- a free-standing (110) film of 8 cation layers cut from polar orthorhombic (Pca21) Hf0.5Zr0.5O2, polar axis c, Hf and Zr in alternate planes, with 2 H2O taken up on each face per 37 Å² cell: one-shot HSE06 on r²SCAN+rVV10 orbitals and geometries (remark: not checked against measurements; sensitive to the arrangement of H) Δ(E_vac − E_VBM) relative to the bare film (bulk VBM, mean of the two faces) 0.59 eV
- Pca2_1 ZrO2 (110) slab in vacuum (8 cation layers), polar axis c, with 1 H2O taken up on each face per 37 Å² cell: one-shot HSE06 on r²SCAN+rVV10 orbitals and geometries (remark: not checked against measurements; sensitive to the arrangement of H) Δ(E_vac − E_VBM) relative to the bare film (bulk VBM, mean of the two faces) 0.27 eV
- a free-standing (010) film of 6 cation layers cut from polar orthorhombic (Pca21) HfO2, polar axis c, with 3 H2O taken up on each face per 26 Å² cell: one-shot HSE06 on r²SCAN+rVV10 orbitals and geometries (remark: not checked against measurements; some molecules are loosely bound and turn easily; sensitive to the arrangement of H) Δ(E_vac − E_VBM) relative to the bare film (bulk VBM, mean of the two faces) -1.42 eV